{"formula": "SiGe5N8", "sg": "Pm", "case": "-2% biaxial strain in the (010) plane", "xc": "PET-OMAD-S+D3(BJ) (machine-learned potential)", "energy relative to the unstrained cell [meV/atom]": 12.56, "mean in-plane stress, positive in tension [GPa]": -8.552}
{"formula": "GeOSe", "sg": "P213", "xc": "PBEsol", "lowest optical phonon at the zone centre (negative if imaginary) [cm⁻¹]": 41.41}